{"formula": "BrCY", "sg": "C2/m", "case": "two-dimensional (2D) nanosheet, 2-layer-thick film", "xc": "optB86b-vdW", "work function [eV]": 4.69}
{"formula": "CoNiSi₂(010) slab", "sg": "Pmc2₁", "case": "11.7 Å thick film", "xc": "PET-OMat-S (machine-learned potential)", "surface energy [J/m2]": 2.90}
{"formula": "Fe₃InO₆", "sg": "R3", "xc": "r2SCAN", "computed widest gap near the Fermi level [eV]": 1.423, "computed gap between filled and empty levels [eV]": 1.423}
{"formula": "As₂Ga₃Sb", "sg": "Cm", "case": "Be(Ga) defect (site 2 of 6), Be doping level: 5.56%", "xc": "PBEsol", "lattice constant a [Å]": 13.53, "lattice constant b [Å]": 4.060, "lattice constant c [Å]": 11.64, "mean distance from the doped site to its 4 nearest neighbours [Å]": 2.327, "change in volume per atom [%]": -1.774}
{"formula": "GeN₄Si₂", "sg": "P1", "xc": "PBE", "computed widest gap near the Fermi level [eV]": 3.557, "computed gap between filled and empty levels [eV]": 3.557}
{"formula": "HfSiTi(001) slab", "sg": "Cmcm", "case": "10.7 Å thick film", "xc": "PBE", "density of states within about 0.2 eV of the Fermi level [states/eV per atom]": 1.171}
{"formula": "CoGe₅Ni₂Si", "sg": "Imm2", "xc": "MACE-MPA-0 (machine-learned potential)", "bulk modulus [GPa]": 126}
{"formula": "dititanium nitride(112̄0) slab", "sg": "R3̄m", "case": "6.0 Å thick film", "xc": "PBEsol", "density of states within about 0.2 eV of the Fermi level [states/eV per atom]": 1.046}
{"formula": "O₄SnV(100) slab", "sg": "Cmmm", "case": "6.5 Å thick film", "xc": "PBEsol", "surface energy [J/m2]": 0.78}
{"formula": "PbSn", "sg": "F4̄3m", "case": "v(Sn)⁰ defect, in the lead-rich limit, using a cell of 32 atoms", "xc": "PET-MAD-S 1.6 (machine-learned potential)", "formation energy [eV]": 1.17}
{"formula": "Mn2GaAl", "sg": "Pmmm", "case": "(110) surface, 8.7 Å film", "xc": "r2SCAN", "work function [eV]": 4.67}
{"formula": "CGeSi₁₄", "sg": "Pm", "xc": "PBE", "energy of mixing from CSi7 and GeSi7 in the Pm structure [meV/atom]": 20.28}
{"formula": "Be₂SSe", "sg": "P4̄m2", "xc": "BLYP", "computed band gap [eV]": 2.86}
{"formula": "MoSi2-type PdZr₂(100) slab", "case": "8.3 Å thick film", "xc": "MACE-MPA-0 (machine-learned potential)", "surface energy [J/m2]": 1.79}
{"formula": "lithium thiogallate", "sg": "I4̄2d", "xc": "PBE", "remark": "without LO-TO splitting", "highest zone-center phonon frequency [cm-1]": 367}
{"formula": "AlGaP₂", "sg": "R3m", "case": "Gaᵢ⁰ defect, pure-element reservoirs, 28-atom supercell", "xc": "LDA", "remark": "doubtful: it includes the strain energy of another functional's geometry", "formation energy [eV]": 2.94}